formula & space group & functional & result \\
\hline
Ru1 Sc6 Zn3 & #11 & r2SCAN & zz component of the Ru electric-field-gradient tensor in its principal axis system 8.39 ×10²¹ V/m²; (V$_{xx}$ − V$_{yy}$)/V$_{zz}$ at the Ru site 0.70; Ru quadrupolar coupling magnitude 93.4 MHz; frequency of the uppermost Ru NQR line 26.0 MHz \\
B2 Co2 N3 Y3 & #139 & r2SCAN & zz component of the Co electric-field-gradient tensor in its principal axis system 3.64 ×10²¹ V/m²; (V$_{xx}$ − V$_{yy}$)/V$_{zz}$ at the Co site 0.00; Co quadrupolar coupling magnitude 37.0 MHz; frequency of the uppermost Co NQR line 7.93 MHz; zz component of the B electric-field-gradient tensor in its principal axis system -0.75 ×10²¹ V/m²; (V$_{xx}$ − V$_{yy}$)/V$_{zz}$ at the B site 0.00 \\
Ca1 O9 Sr2 Ti3 & #42 & r2SCAN & zz component of the Ca electric-field-gradient tensor in its principal axis system -2.40 ×10²¹ V/m²; (V$_{xx}$ − V$_{yy}$)/V$_{zz}$ at the Ca site 0.08; Ca quadrupolar coupling magnitude 2.37 MHz; frequency of the uppermost Ca NQR line 0.508 MHz \\
Ba3 In1 O9 Rh2 & #194 & r2SCAN & zz component of the In electric-field-gradient tensor in its principal axis system 0.60 ×10²¹ V/m²; (V$_{xx}$ − V$_{yy}$)/V$_{zz}$ at the In site 0.55; In quadrupolar coupling magnitude 11.3 MHz; frequency of the uppermost In NQR line 1.83 MHz; zz component of the Rh electric-field-gradient tensor in its principal axis system 0.80 ×10²¹ V/m²; (V$_{xx}$ − V$_{yy}$)/V$_{zz}$ at the Rh site 0.72 \\
As1 La1 Sc1 & #129 & r²SCAN+rVV10 & zz component of the La electric-field-gradient tensor in its principal axis system -1.49 ×10²¹ V/m²; (V$_{xx}$ − V$_{yy}$)/V$_{zz}$ at the La site 0.00; La quadrupolar coupling magnitude 7.42 MHz; frequency of the uppermost La NQR line 1.59 MHz; zz component of the Sc electric-field-gradient tensor in its principal axis system -0.95 ×10²¹ V/m²; (V$_{xx}$ − V$_{yy}$)/V$_{zz}$ at the Sc site 0.00 \\
Sb2 Zn1 Zr1 & #38 & r2SCAN & zz component of the Zr electric-field-gradient tensor in its principal axis system 2.53 ×10²¹ V/m²; (V$_{xx}$ − V$_{yy}$)/V$_{zz}$ at the Zr site 0.15; Zr quadrupolar coupling magnitude 10.8 MHz; frequency of the uppermost Zr NQR line 3.22 MHz; zz component of the Zn electric-field-gradient tensor in its principal axis system 3.41 ×10²¹ V/m²; (V$_{xx}$ − V$_{yy}$)/V$_{zz}$ at the Zn site 0.26 \\
Ti2BiAs & P63/mmc & r2SCAN & zz component of the Ti electric-field-gradient tensor in its principal axis system -0.83 ×10²¹ V/m²; (V$_{xx}$ − V$_{yy}$)/V$_{zz}$ at the Ti site 0.00; Ti quadrupolar coupling magnitude 4.95 MHz; frequency of the uppermost Ti NQR line 1.06 MHz; zz component of the Bi electric-field-gradient tensor in its principal axis system -20.0 ×10²¹ V/m²; (V$_{xx}$ − V$_{yy}$)/V$_{zz}$ at the Bi site 0.00 \\
Ag1 Mg2 Ni1 & #123 & r2SCAN & zz component of the Mg electric-field-gradient tensor in its principal axis system -0.35 ×10²¹ V/m²; (V$_{xx}$ − V$_{yy}$)/V$_{zz}$ at the Mg site 0.91; Mg quadrupolar coupling magnitude 1.70 MHz; frequency of the uppermost Mg NQR line 0.456 MHz; zz component of the Ni electric-field-gradient tensor in its principal axis system 0.80 ×10²¹ V/m²; (V$_{xx}$ − V$_{yy}$)/V$_{zz}$ at the Ni site 0.00 \\
CuFe2O4 & P4122 & r²SCAN+U & zz component of the Cu electric-field-gradient tensor in its principal axis system -21.0 ×10²¹ V/m²; (V$_{xx}$ − V$_{yy}$)/V$_{zz}$ at the Cu site 0.03; Cu quadrupolar coupling magnitude 112 MHz; frequency of the uppermost Cu NQR line 55.9 MHz \\
Ac1 Ce1 I1 N2 & #11 & r²SCAN+rVV10 & zz component of the Ce electric-field-gradient tensor in its principal axis system 22.4 ×10²¹ V/m²; (V$_{xx}$ − V$_{yy}$)/V$_{zz}$ at the Ce site 0.17; zz component of the Ac electric-field-gradient tensor in its principal axis system 25.0 ×10²¹ V/m²; (V$_{xx}$ − V$_{yy}$)/V$_{zz}$ at the Ac site 0.07; zz component of the I electric-field-gradient tensor in its principal axis system -5.43 ×10²¹ V/m²; (V$_{xx}$ − V$_{yy}$)/V$_{zz}$ at the I site 0.93 \\
Li2PbGeSe2S2 & C2 & r2SCAN & zz component of the Ge electric-field-gradient tensor in its principal axis system 0.095 ×10²¹ V/m²; (V$_{xx}$ − V$_{yy}$)/V$_{zz}$ at the Ge site 0.42; Ge quadrupolar coupling magnitude 0.448 MHz; frequency of the uppermost Ge NQR line 0.074 MHz; zz component of the Se electric-field-gradient tensor in its principal axis system 31.1 ×10²¹ V/m²; (V$_{xx}$ − V$_{yy}$)/V$_{zz}$ at the Se site 0.54 \\
B1 Co1 H2 O6 P1 & #152 & r²SCAN+U & zz component of the B electric-field-gradient tensor in its principal axis system -0.62 ×10²¹ V/m²; (V$_{xx}$ − V$_{yy}$)/V$_{zz}$ at the B site 0.56; B quadrupolar coupling magnitude 0.612 MHz; frequency of the uppermost B NQR line 0.321 MHz; zz component of the P electric-field-gradient tensor in its principal axis system -2.65 ×10²¹ V/m²; (V$_{xx}$ − V$_{yy}$)/V$_{zz}$ at the P site 0.58 \\